Simulation summary

Crystal & System & Theory & Remark & Principal ²⁷Al hyperfine value (smallest in size) [MHz] & Principal ²⁷Al hyperfine value (middle in size) [MHz] & Principal ²⁷Al hyperfine value (largest in size) [MHz] \\
\hline
2H-aluminium nitride & B–Ca defect pair (B$_\text{Al}$–Ca$_\text{Al}$), charge +1, spin 1, about C1 symmetry, nucleus: Al with 4 N at 1.87 to 1.90 Å, 4.31 Å from the atom with the most spin & HSE06 hybrid DFT & the isotropic part lacks core polarization & -13.5 & -14.8 & -15.3 \\
alpha-aluminum(III) oxide & Zn–vacancy defect pair (Zn$_\text{Al}$–V$_\text{Al}$), charge -2, spin 1, about C1 symmetry, nucleus: Al with 6 O at 1.83 to 1.99 Å, 1.92 Å from the atom with the most spin & HSE06 hybrid DFT & the isotropic part lacks core polarization & -10.4 & -12.3 & -12.4 \\